Computed values

formula; space group; system; theory; remark; result
TaRhSi; Pnma; (100) slab, 9.5 Å slab; BEEF-vdW; doubtful: it includes the strain energy of another functional's geometry; surface energy per unit area 3.06 J/m²
Rh8Al; I4/mmm; (110) slab, 22.7 Å slab; HSE06; -; theoretical band gap 0.00 eV
Ba8Au2AgP; P2/m; neutral interstitial N (N_i), calculated in a cell of 24 atoms; TM; -; density of electronic states g(E) within roughly 0.4 eV on either side of the Fermi level 0.789 states/eV per atom
LiTiFePt; F-43m; (110) slab, 4.2 Å slab; PBEsol; doubtful; work function φ 3.69 eV
Pt7Ni; Fm-3m; neutral interstitial O (O_i), calculated in a cell of 32 atoms; PBEsol+DMFT; -; "largest long-lived d-shell local moment in the paramagnetic state 0.707 Bohr magnetons; largest instantaneous d-shell moment m_inst 1.089 Bohr magnetons"
FeCo4Ni4; I4/mmm; (001) surface, 3.5 Å film; LDA; -; theoretical band gap 0.00 eV
B-Nb2O5; -; H-on-O substitution (H_O) (next to 3 Nb), 1 out of 20; vdW-DF; -; "total magnetic moment per cell 1 Bohr magnetons; max. atomic spin moment ms 0.533 Bohr magnetons"
V4CrMn; P4/mmm; (110) slab, 6.1 Å slab; HSE12s; -; density of electronic states g(E) within roughly 0.2 eV on either side of the Fermi level 1.073 states/eV per atom
W2CrS4Se2; P3m1; neutral Cr interstitial, 36-atom cell, from the pure elements; LDA; doubtful: it includes the strain energy of another functional's geometry; E_f 2.84 eV
Y8CGe3Te4; R-3m; neutral Te vacancy (V_Te) (site 2 of 2), calculated in a cell of 32 atoms; PBEsol0; doubtful: the moment doesn't fit the electron count, so bands are partly filled on this k-mesh; "theoretical energy separation between the highest filled and lowest empty states 0.000 eV; total magnetic moment per cell 1 Bohr magnetons; max. atomic spin moment ms 0.036 Bohr magnetons"
SrO2; Immm; -; PBEsol; -; theoretical band gap 2.14 eV
Sc2Te3; P-1; Hf substituting for Sc (site 2 of 5), 1 in 16; r2SCAN+SOC; doubtful: it includes the strain energy of another functional's geometry; substitutional energy 1.43 eV
VPt3; Pm-3m; Zr substituting for Pt, 1 in 24; PBEsol; -; "density of electronic states g(E) within roughly 0.4 eV on either side of the Fermi level 1.040 states/eV per atom; electron spin polarization in an energy window around EF 58.39 %; total magnetic moment per cell 12.71 Bohr magnetons; max. atomic spin moment ms 1.548 Bohr magnetons"
Hg2Zn4S3Se3; P1; neutral Hg vacancy (V_Hg) (next to 4 S), calculated in a cell of 24 atoms; HSE06; -; "theoretical maximum gap around the Fermi energy 1.789 eV; theoretical energy separation between the highest filled and lowest empty states 0.000 eV"
Tl5In3Zr2Te8; P1; -; MACE-MPA-0 (machine-learned potential); -; cell volume per atom 34.7 Å^3/atom
ScInS3; -; Y-on-Sc substitution (Y_Sc) in a sheet, 1 out of 4; PBEsol; doubtful; electron affinity (EA) 4.58 eV
Ni5Ge; C2/m; -; r2SCAN; -; magnetization M 0.30 μ_B/atom
V3Pd2; I4/mmm; Ta-on-vanadium substitution (Ta_V) (13-fold site), 1 out of 15; r2SCAN; -; substitutional energy -0.02 eV
Ag3PO4; R3c; As substituting for P, 1 in 8; MACE-MPA-0 (machine-learned potential); -; substitutional energy 3.66 eV
Cs3PtO4; I4/mmm; -; PBEsol; -; K0 34 GPa
Ni2B; I4/mcm; S-on-B substitution (S_B), 1 out of 8; HSE06; -; substitutional energy 0.57 eV
TiSn4S5Se5; P3m1; -; HISS; -; "theoretical maximum gap around the Fermi energy 1.190 eV; theoretical energy separation between the highest filled and lowest empty states 1.190 eV"
MgZrRhZn; F-43m; neutral Zn vacancy (V_Zn), 32-atom simulation cell, with respect to the elemental phases; PBEsol; -; E_f 0.95 eV
Mg4Cd4S4TeSe3; I4/mmm; -; PET-MAD-S 1.6 (machine-learned potential); -; "G_VRH 36.16 GPa; Young's modulus E in the Hill approximation 92.37 GPa; maximum phonon frequency at Γ (simulation cell) 284.8 cm⁻¹; Hill-averaged Poisson ratio 0.277; isotropic aggregate VP 4.816 km/s; S-wave velocity of the polycrystalline material 2.674 km/s"
Sr2Zn3Ga4Si; P-4m2; -; LDA; -; density of electronic states g(E) within roughly 0.4 eV on either side of the Fermi level 0.324 states/eV per atom
ordered Mg0.875Zn0.125Se0.125Te0.875; Pmm2; -; PET-OMat-S (machine-learned potential); -; cell volume per atom 32.9 Å^3/atom
ordered Cd0.2Hg0.4Zn0.4Se; Imm2; (100) slab, 6.2 Å slab; HSE06; -; IP 5.72 eV
Sc6IrTe2; P31m; Pb-on-Ir substitution (Pb_Ir), 1 out of 6; HSE06; -; density of electronic states g(E) within roughly 0.4 eV on either side of the Fermi level 0.719 states/eV per atom
GdIr2Si2; I4/mmm; Zn substituting for Si, 1 in 10; PBEsol; not the ground state; "density of electronic states g(E) within roughly 0.4 eV on either side of the Fermi level 0.377 states/eV per atom; electron spin polarization in an energy window around EF -11.37 %; total magnetic moment per cell 34.88 Bohr magnetons; max. atomic spin moment ms 6.965 Bohr magnetons"
Cu5Al2; R-3m; (0001) slab, 14.3 Å slab; BEEF-vdW; -; density of electronic states g(E) within roughly 0.2 eV on either side of the Fermi level 0.358 states/eV per atom
NiTaO4; I41md; neutral Ta vacancy (V_Ta), calculated in a cell of 36 atoms; PBEsol; -; "average outward movement of the atoms coordinating the defect site 0.115 Å; max. displacement of host atoms 0.179 Å"
SrZn2Al5; Immm; (100) slab, 10.4 Å slab; HSE06; -; work function φ 3.77 eV